At the DFT (PBEsol) level, Sr2LaTe3 in P-3m1 shows a lowest zone-centre optic mode frequency (negative when imaginary) of 65.75 cm-1.
According to DFT (PBEsol), Ba4SiCl4 in C2/m has a lowest zone-centre optic mode frequency (negative when imaginary) of 42.52 cm-1.
At the PET-MAD-S 1.6 (machine-learned potential) level, Ti5MoCu2 in I4/mmm shows a lowest zone-centre optic mode frequency (negative when imaginary) of 83.56 cm-1.
At the DFT (PBEsol) level, TaNb5W2 in I4/mmm shows a lowest zone-centre optic mode frequency (negative when imaginary) of 101.3 cm-1.
According to DFT (PBEsol), In5N2AsSb2 in Cm has a lowest zone-centre optic mode frequency (negative when imaginary) of 35.52 cm-1.
According to DFT (PBEsol), Y2PdAg in P4/mmm has a lowest zone-centre optic mode frequency (negative when imaginary) of 83.89 cm-1.
At the DFT (PBEsol) level, Ti5Sb in Cmmm shows a lowest zone-centre optic mode frequency (negative when imaginary) of 136.2 cm-1.
According to DFT (PBEsol), CaYPd4Al2 in P-6m2 has a lowest zone-centre optic mode frequency (negative when imaginary) of 68.82 cm-1.
At the DFT (PBEsol) level, CaRuO3 in R-3c shows a lowest zone-centre optic mode frequency (negative when imaginary) of 64.86 cm-1.
At the DFT (PBEsol) level, Cs2BiF6 in P-3m1 shows a lowest zone-centre optic mode frequency (negative when imaginary) of 48.34 cm-1.
At the PET-OMat-S (machine-learned potential) level, Ti3Nb2C4 in C2/m shows a lowest zone-centre optic mode frequency (negative when imaginary) of 167.1 cm-1.
At the DFT (PBEsol) level, In3AsS2 in Immm shows a lowest zone-centre optic mode frequency (negative when imaginary) of 58.10 cm-1.